Computed values

NaAg2Cl3 in I4/mmm, (100) surface, 3.9 Å film
functional: r²SCAN+D4
ionisation energy: 6.2 eV

Mg2SeI2, chlorine substitutional on selenium in a sheet, 1 out of 9
functional: HISS
ionisation energy: 3.1 eV

SrO4Cl2 in Ccce, freestanding sheet, 1-layer
functional: r²SCAN+rVV10
ionisation energy: 4.9 eV

(100)-oriented CsO2Cl surface in Cmcm, 9.7 Å thick
functional: r²SCAN
ionisation energy: 4.9 eV